strontium lanthanum gallate (I4mm, no. 107), +2% axial strain along [110] at fixed cross-section by DFT-PBEsol => energy relative to the unstrained structure 3.487 meV per atom, uniaxial tensile stress (negative in compression) 4.477 GPa
alpha-CsCl (Pm-3m), -1.5% biaxial strain in the (001) plane by DFT-PBE => energy relative to the unstrained structure 1.949 meV per atom, mean in-plane stress (negative in compression) -0.566 GPa
Zr3Ti3In2C2 (P-4m2), +2.25% biaxial strain in the (001) plane by MACE-MPA-0 (machine-learned potential) => energy relative to the unstrained structure 13.04 meV per atom, mean in-plane stress (negative in compression) 5.173 GPa
WSSe, 2D sheet, uniaxial ε = +4% along the shortest lattice translation by vdW-DF-C09 => energy relative to the unstrained structure 17.59 meV per atom, uniaxial stress as force per unit width (positive for tension) 4.488 N/m